Calculated properties

formula	symmetry	case	theory	remark	result
non-crystalline SiO₂ with 4.1 surface OH groups per square nanometer	-	reaction O-[C5H15N2Si]* + Hf(NMe2)4 → O-Hf(NMe2)3* + [C5H15N2Si]NMe2 (Hf(NMe2)4 = tetrakis(dimethylamido)hafnium) at a full inhibitor layer of tris(dimethylamino)(methyl)silane (bound by SiMe(NMe2)3 + H* → SiC5H15N2* + C2H7N; 1.4 per nm²), less one molecule per cell,, 1.45 nm² cell, gas at 10 Pa	transition-state theory on r2SCAN+rVV10	not checked against measurements; one patch of a glass that a learned potential made; the slab has a lower form; with estimated vibrations	log10 A (s⁻¹), reaction from the adsorbed state, 250 °C 9.9; log10 of the forward rate constant from the adsorbed state (s⁻¹) at 250 °C -7.3
O-precovered Ru(0001) (0.25 ML, hcp sites, 2×2)	-	S atom (bonded to 3 O and C) of intact adsorbed MeSO3H, coverage 0.99 per nm²	r2SCAN+rVV10	at best metastable, as a reacted form is lower	length of the shortest sulfur–oxygen bond 1.42 Å; d_max(S–O) 1.55 Å; S-C bond distance 1.76 Å; height h above the top non-H atom of the adsorbate-free slab 2.3 Å
splitting of chemisorbed COH into adsorbed CO and a hydrogen adatom on Al-terminated Al₃Ti(110)	-	-	RPBE//rev-vdW-DF2	-	barrier height from the adsorbed reactant to the transition state 0.83 eV
amorphous In-Ga oxide (In:Ga = 3:1)	-	O atom (bonded to 4 In at 2.12 to 2.40 Å), defect-free, quenched sample 4	r2SCAN with semicore states	such values missed their lab check; a learned potential made the glass	¹⁷O NMR quadrupolar coupling parameter C_Q -2.90 MHz
β-Si3N4	P63/m	Si on N's site next to interstitial H, charge +1, spin 1/2, on the N site with 3 Si at a mean 1.74 Å, about Cs symmetry, nucleus: N with 3 Si at 1.68 to 1.73 Å, 3.12 Å from the atom with the most spin	HSE06	this charge is never the stable one	p-orbital spin population in the atom's PAW sphere 0.025 electrons
amorphous In-Ga-Zn-O (In:Ga:Zn = 1:1:4)	-	O atom (bonded to 1 Ga and 3 Zn; 2.89 Å from the defect) at interstitial H (charge -1; as a hydroxyl; nearest metals Zn at 2.4 Å, Zn at 2.6 Å, Zn at 2.6 Å, Ga at 2.7 Å and In at 2.7 Å)	LAK on r2SCAN geometries	such values missed their lab check; a learned potential made the glass; the structure isn't a minimum in HSE06; it may ionize in a larger cell; metals trap two of the electrons, and in HSE06 such forms are almost never as stable as charge +1	¹⁷O NMR quadrupolar coupling parameter C_Q 2.40 MHz
H-terminated Si₀.₅Ge₀.₅(100)-(2×1) with one H per dimer atom	-	etch step (*Ge)(*GeH)(*Si)Si(OH) + H2O(g) → (*Ge)(*GeH)Si(OH)2 + *SiH (H2O breaking the Si-Si back bond), at the Si that starts bonded to O at 1.66, Si at 2.36, Ge at 2.40 and Ge at 2.47 Å, whose 2.36 Å bond breaks, 1.22 nm² cell	HSE06-D3(BJ)//r2SCAN+rVV10	its k-points omit Γ, so the gap may be too wide; one random arrangement of the alloy	theoretical band gap of the thin slab before the reaction step, including surface states 2.02 eV; highest occupied orbital energy of the initial slab on the absolute vacuum scale -5.13 eV; lowest unoccupied level of the slab relative to the vacuum level before reaction -3.11 eV; theoretical transition-state bandgap of the thin slab with surface states 1.86 eV; theoretical E_gap (thin slab, incl. surface states, products adsorbed) 2.15 eV
additional C atom in a-W₂N	-	mean over cells, without zero-point energy	r2SCAN	not checked against measurements; for H in metallic glasses such barriers are mostly above the measured ones; a learned potential made the glass	activation energy of permeation (per atom, from diamond) 2.04 eV